First-principles data

compound & space group & theory & result \\
\hline
YCuOS & P4/nmm & DFT-r2SCAN & nearest-neighbour bond length d(Y–O) 2.22 Å; nearest-neighbour bond length d(Cu–S) 2.39 Å \\
La₃AuGe & P1̄ & DFT-r2SCAN & nearest-neighbour bond length d(Au–Ge) 2.95 Å; nearest-neighbour bond length d(La–Au) 3.11 Å; nearest-neighbour bond length d(La–Ge) 3.16 Å \\
VRuRh & P3m1 & DFT-r2SCAN & nearest-neighbour bond length d(V–Rh) 2.43 Å; nearest-neighbour bond length d(V–Ru) 2.43 Å; nearest-neighbour bond length d(Ru–Rh) 2.63 Å \\
Ba₄InGe & P1̄ & DFT-r2SCAN & shortest Ge–Ge bond length 2.67 Å; nearest-neighbour bond length d(Ba–Ge) 3.37 Å; nearest-neighbour bond length d(Ba–In) 3.67 Å \\
YSnGe2 & P4/mmm & DFT-r2SCAN & nearest-neighbour bond length d(Sn–Ge) 3.09 Å; nearest-neighbour bond length d(Y–Ge) 3.09 Å \\
ZnInBr₃ & P1 & r2SCAN+rVV10 & nearest-neighbour bond length d(Zn–Br) 2.35 Å; nearest-neighbour bond length d(In–Br) 3.20 Å \\
Tl₂Fe(SeO₃)₂ & C2/m & r2SCAN+U+rVV10 & nearest-neighbour bond length d(Se–O) 1.68 Å; nearest-neighbour bond length d(Fe–O) 2.15 Å; nearest-neighbour bond length d(Tl–O) 2.60 Å \\
Sr2TeSe & R3m & r2SCAN+rVV10 & nearest-neighbour bond length d(Sr–Se) 3.14 Å; nearest-neighbour bond length d(Sr–Te) 3.30 Å \\
Ni₂TeSe & Cm & DFT-r2SCAN & nearest-neighbour bond length d(Ni–Se) 2.26 Å; nearest-neighbour bond length d(Ni–Te) 2.44 Å \\
BaSrPbBr₆ & P3̄1c & r2SCAN+rVV10 & nearest-neighbour bond length d(Pb–Br) 3.02 Å; nearest-neighbour bond length d(Sr–Br) 3.03 Å; nearest-neighbour bond length d(Ba–Br) 3.21 Å \\
Np₂Pd₂In & P4/mbm & DFT-r2SCAN & shortest Pd–Pd bond length 2.79 Å; nearest-neighbour bond length d(Np–Pd) 2.89 Å; nearest-neighbour bond length d(Pd–In) 3.05 Å \\
AlTe & C2/m & r2SCAN+rVV10 & shortest Al–Al bond length 2.55 Å; nearest-neighbour bond length d(Al–Te) 2.68 Å \\